HCl adsorbed on amorphous Si3N4 with 4.3 F and 4.3 NH per nm², coverage 0.86 per nm², intact / r2SCAN+rVV10 (remark: one small patch, and a learned potential made the glass; the surface is metastable, as it has a lower form) / net Bader charge of the adsorbate: -0.08 e / adsorption-induced vacuum level shift: 0.52 eV
ZnEt2 adsorbed on fluorinated bixbyite In2O3(111), with 10.1 F per nm², coverage 0.56 per nm², intact / r2SCAN+rVV10 (remark: the gap nearly closes, so it's sensitive to the cell and method; one of several forms of this termination; at best metastable, as a reacted form is lower in r2SCAN+rVV10) / net Bader charge of the adsorbate: 0.79 e / adsorption-induced vacuum level shift: -1.05 eV / absolute Hirshfeld spin moment of the adsorbate: 0.99 Bohr magnetons